Calculated properties

Formula & System & Theory & Mean Ru-C bond length [Å] & Shortest intermolecular C-H contact [Å] & Shortest intermolecular H-H contact [Å] & Shortest intermolecular C-C contact [Å] \\
\hline
solid Ru(C5Me5)(C10H11) (C10H11 has SMILES [CH2-]C(C)=Cc1ccccc1) & molecular crystal, space group P21/c, 4 formula units per primitive cell & rev-vdW-DF2 & 2.209 & 2.67 & 2.15 & 3.51 \\